Mo_3 supported on hydroxylated α-Al2O3 (0001) with 15.3 bridging OH/nm², lowest-energy structure found, unreacted with the surface
functional: rev-vdW-DF2
remark: the same calculation in r2SCAN+rVV10 missed its lab check; rests on an intact structure that is metastable against reacting with the surface
binding energy per atom against isolated adatoms (positive if bound): 2.53 eV
energy to detach one atom as an isolated adatom: 2.92 eV

W_2 on F-terminated Si(100)-(2×1), one F per dimer atom, most stable structure found, including reactions with the surface
functional: GGA-PBEsol
remark: the same calculation in r2SCAN+rVV10 missed its lab check; an atom lies within the surface; it reacts with the surface, and a lower structure may well be missing
binding energy per atom against isolated adatoms (positive if bound): 1.19 eV
energy per atom relative to the bulk metal: 2.73 eV
binding energy per atom against free atoms (positive if bound): 6.42 eV

Al_6 cluster on the clean m-HfO2(-111) surface, lowest-energy structure found, unreacted with the surface
functional: r²SCAN+rVV10
remark: this method missed its lab check; rests on an intact structure that is metastable against reacting with the surface
binding energy per atom against isolated adatoms (positive if bound): 0.60 eV
energy to detach one atom as an isolated adatom: 0.91 eV

2-atom Rh cluster on the bare, p(2×2)-reconstructed Ge(100) surface with buckled dimers, most stable structure found, including reactions with the surface
functional: rev-vdW-DF2
remark: the same calculation in r2SCAN+rVV10 missed its lab check; an atom lies within the surface; may include a change of the surface itself; it reacts with the surface, and a lower structure may well be missing
binding energy per atom against isolated adatoms (positive if bound): 0.77 eV

a 4-atom Au cluster on bare wurtzite ZnO(10-10), lowest form found, unreacted with the surface
functional: GGA-PBEsol
remark: the same calculation in r2SCAN+rVV10 missed its lab check; a larger cell may hold a lower, longer shape
binding energy per atom against isolated adatoms (positive if bound): 1.15 eV
energy to detach one atom as an isolated adatom: 2.09 eV
energy per atom relative to the bulk metal: 1.05 eV
binding energy per atom against free atoms (positive if bound): 2.68 eV
energy to split into adsorbed clusters of 2 and 2 atoms: 0.63 eV

supported Ag_4 cluster on a single layer of WS2, lowest-energy structure found, unreacted with the surface
functional: HSE06+D3(BJ)//r²SCAN+rVV10
remark: the same calculation in r2SCAN+rVV10 missed its lab check
binding energy per atom against isolated adatoms (positive if bound): 0.87 eV
binding energy per atom against free atoms (positive if bound): 1.58 eV
energy to split into adsorbed clusters of 2 and 2 atoms: 1.19 eV

adsorbed Al cluster of size n = 2 on W(110), lowest-energy structure found, unreacted with the surface
functional: RPBE
remark: the same calculation in r2SCAN+rVV10 missed its lab check
binding energy per atom against isolated adatoms (positive if bound): 0.17 eV
energy to detach one atom as an isolated adatom: 0.34 eV
energy per atom relative to the bulk metal: -0.58 eV
binding energy per atom against free atoms (positive if bound): 3.74 eV

supported Mn_5 cluster on a single layer of WSe2, lowest-energy structure found, unreacted with the surface
functional: GGA-PBEsol
remark: the same calculation in r2SCAN+rVV10 missed its lab check
binding energy per atom against isolated adatoms (positive if bound): 1.33 eV
energy to detach one atom as an isolated adatom: 2.09 eV
binding energy per atom against free atoms (positive if bound): 2.12 eV
energy to split into adsorbed clusters of 3 and 2 atoms: 2.87 eV

a 2-atom Pt cluster on Co(0001), lowest form found, unreacted with the surface
functional: RPBE
remark: the same calculation in r2SCAN+rVV10 missed its lab check
binding energy per atom against isolated adatoms (positive if bound): 0.11 eV
energy to detach one atom as an isolated adatom: 0.21 eV
energy per atom relative to the bulk metal: 0.33 eV
binding energy per atom against free atoms (positive if bound): 4.50 eV

Pt_3 cluster on the clean MgO(100) surface, lowest-energy structure found, unreacted with the surface
functional: r²SCAN+rVV10
remark: this method missed its lab check
binding energy per atom against isolated adatoms (positive if bound): 1.00 eV
energy to detach one atom as an isolated adatom: 2.15 eV
energy per atom relative to the bulk metal: 2.40 eV
binding energy per atom against free atoms (positive if bound): 3.71 eV

cluster of 3 Ni atoms on a 1L h-BN sheet, lowest-energy structure found, unreacted with the surface
functional: GGA-PBEsol
remark: the same calculation in r2SCAN+rVV10 missed its lab check
binding energy per atom against isolated adatoms (positive if bound): 1.20 eV
energy to detach one atom as an isolated adatom: 2.38 eV
energy per atom relative to the bulk metal: 2.73 eV
binding energy per atom against free atoms (positive if bound): 2.73 eV

a 4-atom Au cluster on graphene, lowest form found, unreacted with the surface
functional: r²SCAN+rVV10
remark: this method missed its lab check
binding energy per atom against isolated adatoms (positive if bound): 1.53 eV
energy to detach one atom as an isolated adatom: 2.46 eV
energy per atom relative to the bulk metal: 1.78 eV
binding energy per atom against free atoms (positive if bound): 2.03 eV
energy to split into adsorbed clusters of 2 and 2 atoms: 1.26 eV